[PBEsol at r²SCAN's lattice] C-type Y2O3, H–Zr complex (H_i–Zr_Y), charge -1, C1 symmetry, local vibrational mode: the 3rd highest of 3: ω_harm = 932 cm⁻¹
[r2SCAN] interstitial H in amorphous In-Ga-Mg oxide (In:Ga:Mg = 1:1:1), charge +1, as a hydroxyl whose O is bonded to Ga at 1.84 Å, Mg at 1.91 Å, with the next O 1.64 Å from H (remark: a learned potential made the glass; this method's wavenumbers just missed their lab check): O-H stretching frequency in the harmonic approximation = 3091 cm⁻¹, interatomic distance of the O–H bond = 0.996 Å, H Bader charge = 0.64 e
[r2SCAN] am-In2O3, O atom (bonded to 3 In at 2.04 to 2.16 Å), no defects, quench #5 (remark: such values missed their lab check; a learned potential made the glass): NQCC C_Q for ¹⁷O = 1.85 MHz, ηQ = 0.25
[rev-vdW-DF2] clean monoclinic ZrO2(-111), ordered monolayer of the thiol C6HF5S (R-SH → RS* + H*, R = pentafluorophenyl, H* on a surface anion), molecular coverage 2.25 nm⁻², 1 per periodic cell: average number of bonds between adsorbate and surface, Nb = 2 per molecule, average adsorbate–substrate bond length d(S–Zr) = 2.80 Å
[TASK] O vacancy with 2 N in place of 2 O beside it near the interface of orthorhombic Hf0.5Zr0.5O2(100) on amorphous Al2O3, 0.0 Å from interface 1 on the amorphous Al2O3 side (remark: one site in one model; involves a charge at which two N have bonded as N2 or its anion; the defect moves or rebonds away from this site; includes a wider rearrangement of the stack; the same calculation in HSE06 missed its lab check): Et − EV (+2/0, o-Hf0.5Zr0.5O2) = 2.63 eV
[ωB97M-V/SMD//B3LYP-D4] the intermediate in the aqueous cleavage of the Si-O bond of SiF3-OSi(OH)3 (a cluster model of SiO2) by OH⁻, no further explicit waters, etchant at 1 mol/L, associative path; at this point: adduct: WBI of the Si–O bond to the leaving group = 0.66, charge of the central Si in Knizia's intrinsic atomic orbital scheme = 2.00 e, leaving O atom charge (IAO) = -1.03 e
[B3LYP-D4/C-PCM] initial TS of Si-N bond breaking in Si(NH2)2(OH)-N(SiH3)2 (silicon nitride cluster model) by HF2⁻ in the presence of NH4⁺ in aqueous solution, 3 further explicit waters, etchant at 1 mol/L, its parts already together, associative path; at this point: Si-F forms: interatomic distance r(Si-N) for the bond to the departing group = 1.719 Å, imaginary frequency (absolute value) = 110 cm⁻¹, d(Si–F) of the forming bond = 2.550 Å, angle θ between the incipient bond and the bond to the leaving group (LG) = 87 °
[r²SCAN+rVV10] bare (0001) face of beta-Si3N4, C atom (bonded to 2 H and C, and to N of the surface) of intact adsorbed C2H4, coverage 0.67 × 10¹⁴ cm⁻² (remark: the surface is metastable, as it has a lower form): C–H bond length = 1.09 Å, carbon–carbon bond length = 1.53 Å, adsorbate–surface C–N bond length = 1.50 Å, vertical position with respect to the top non-H surface atom prior to adsorption = 1.0 Å
[r²SCAN on PBEsol geometries] cubic Mo (space group Im-3m, No. 229), random substitution of molybdenum by arsenic, c = 3.0/100 per lattice site: electronic density of states at the Fermi energy, N(EF) = 0.53 states/(eV atom)
[DD-PBE0 on HSE06 geometries] tetragonal SrTiO3 (space group I4/mcm, No. 140), substitutional Zn impurity at the Ti site, charge -1, spin 1/2, about C1 symmetry, nucleus: Sr with 12 O at 2.51 to 2.97 Å, 2.51 Å from the atom with the most spin (remark: this charge is never the stable one; some of the distortion may be the host's own; the isotropic part lacks core polarization): isotropic ⁸⁷Sr hyperfine coupling constant = 4.19 MHz, ⁸⁷Sr anisotropic hyperfine coupling b (A∥ = a + 2b) = -0.33 MHz
[PBEsol ΔSCF on r²SCAN+rVV10 geometries] clean NiAl(110), surface Ni atom (bonded to 6 Al and 4 Ni, and to W of the adsorbate; 0.2 Å below the adsorbate-free surface's top heavy atom) beside intact adsorbed WOCl4, coverage 1.08 × 10¹⁴ cm⁻² (remark: its lab check passed, but had no case like this; partly dissociated, with a bond stretched by over 18%): Ni 2p3/2 core-level binding energy relative to EF (calibrated against one experimental peak) = 853.01 eV, nickel 2p3/2 core-electron binding energy shift (ΔCEBE) from the same level in the substrate = 0.14 eV
[PBE0-D3(BJ) on r²SCAN+rVV10 geometries] Hf2Si2O5N2 in non-crystalline form, reaction Si-N + HBr → Si-Br + H-N of one molecule with one Si-N bond, at one 1.78 Å bond picked for a low product and as typical, with the attacked Si bonded to 3 O and 1 N, and the leaving N to 3 Si at angles of 116° and 120° to the bond (remark: a learned potential made the glass; the molecule falls apart with next to no barrier): computed Γ–Γ gap of the periodic cell in the product configuration = 4.90 eV
[rev-vdW-DF2//r²SCAN+rVV10] diamond(100)-(2×1), with one H on each dimer atom, after replacing 7.9 H per nm² by Br, reaction H(surface) + 1/2 Br2(g) → Br(surface) + 1/2 H2(g), 1.01 nm² cell (remark: r2SCAN+rVV10 missed its lab check on metals): integral reaction energy at this coverage, averaged from zero coverage = 0.29 eV
[ωB97X-D3(BJ)] intermediate in the gas-phase exchange of ligands between SnCl2 and BBr3 to give SnBrCl and BBr2Cl, singlet state, old and new bonds both present: S − S(separated reactants) at 298 K and 1 bar = -165.6 J/(mol K), Hirshfeld fragment charge (first reactant) = 0.17 e
[optB88-vdW//rev-vdW-DF2] Al(iPr-amd)(CH3)2(ads) on CoAl(110) (Al/Co surface plane), iPr-amd: N,N'-diisopropylacetamidinate (remark: the same calculation in rev-vdW-DF2 missed its lab check on binding energies): G_ads (harmonic), 10 Pa, 200 °C = 0.27 eV
[r2SCAN] wurtzite GaN (space group P63mc), Be on Ga's site next to Zn on Ga's site, in its lowest form at each charge (remark: not checked against measurements): trace of the relaxation volume tensor for q = -1, EF at the VBM = -5.6 Å³, relaxation volume for q = -1, EF at the CBM = -11.4 Å³, linear strain dependence of the formation energy under in-plane biaxial tension on (001), defect charge -1, Fermi level pinned at the valence band edge = 158 meV/%, rate of change of the formation energy with uniaxial-stress tensile strain along [100], q = -1, Fermi energy at the valence band edge, lowest value over orientations = 26 meV/%, formation energy change per unit tensile strain under [100] uniaxial stress, highest value over orientations, q = -1, EF at the valence band maximum = 67 meV/%
[HSE06] C on Si's site with added H near the interface of pseudomorphic Si0.75Ge0.25 on Si(001), d_int = 3.4 Å (in Si, from interface #1) (remark: one site in one model): integrated spin density in charge state 0 = 1 Bohr magnetons, peak single-atom spin from Hirshfeld population analysis, on Si, in the 0 charge state = 0.44 Bohr magnetons
[r2SCAN] a-InGaZnO (In:Ga:Zn = 2:3:1), O atom (bonded to 1 In and 2 Ga at 1.83 to 2.13 Å) (the lower in coupling of 2 such), no defects, quench #7 (remark: such values missed their lab check; a learned potential made the glass): NQCC C_Q for ¹⁷O = 4.56 MHz, ηQ = 0.34
[RPBE//r²SCAN+rVV10] LaF3(0001) surface, ligand transfer F* + BCl3 → Cl* + BFCl2, which hands Cl to a top La atom (originally bonded to 9 F; already with 2 Cl in place of as many F), surface area of 1.33 nm² per cell (remark: not checked against measurements): energy of the most stable bound state found, relative to the separated reactants = -0.50 eV
[r2SCAN] B diffusion along the Σ9 (221)[1-10] symmetric tilt grain boundary in fcc Rh (remark: this method missed its lab check): interstitial B migration energy along [1-10] = 0.37 eV, interstitial B migration energy along [11-4] = 2.43 eV
[r²SCAN+rVV10] amorphous HfAl2O5, reaction Hf-O + HCl → Hf-Cl + H-O of one molecule with one Hf-O bond, at one 3.89 Å bond picked for a low transition state and for a low product, with the attacked Hf bonded to 6 O, and the leaving O to 1 Al and 2 Hf at angles of 64°, 67° and 134° to the bond (remark: this method missed its lab check on reaction energies; a learned potential made the glass; other bonds change too; the search is unsure in glasses with a metal; the molecule falls apart with no barrier; the attacked bond doesn't fully break; counted from a lower form of the glass): Gibbs free energy of reaction at 25 °C with each gas at 1 bar = -0.16 eV, Gibbs free energy of reaction at 400 °C with each gas at 1 bar = 0.45 eV, Gibbs free energy of reaction at 900 °C with each gas at 1 bar = 1.25 eV
[optB88-vdW//rev-vdW-DF2] surface step Ru(C2H5)Cl(CO)3* + H* → RuCl(CO)3* + C2H6* on the Al/Ru-terminated (110) face of RuAl (remark: the same calculation in rev-vdW-DF2 missed its lab check; a ligand is bound by another atom than usual): transition-state energy relative to the separately adsorbed reactants = 2.02 eV
[r²SCAN+rVV10] α-cristobalite SiO2(101) with 4.9 single silanols per nm², band of the bend of OH bonded to Si (mixed with the symmetric Si-O stretch of OH bonded to Si; the 3rd highest in wavenumber of 3 such; one mode per cell) at the reacting site after the step Si-O-H* + HfCl4 → Si-O-HfCl3* + HCl (earlier: SiCl4 binds at O-H and loses Cl as HCl, then H2O replaces the grafted group's Cl with OH, releasing HCl (three times)), 1.6 nm² cell (remark: such values missed their lab check in r2SCAN+rVV10; the product may have lower forms): harmonic vibrational wavenumber ν̃ = 809 cm⁻¹
[r²SCAN+rVV10//rev-vdW-DF2] CH3CH2O adsorbed on CH2CHCH2-precovered Ir(111) with 2.9 CH2CHCH2 per nm², in-plane cell area 1.03 nm² (remark: the same calculation in rev-vdW-DF2 missed its lab check on clean surfaces; the layer rearranges into a higher form than its reference, and a lower one may exist): formation energy w.r.t. CH4(g) + H2O(g) + H2(g) = 1.71 eV, change in adsorption energy relative to the clean surface (positive = weaker binding) = 0.22 eV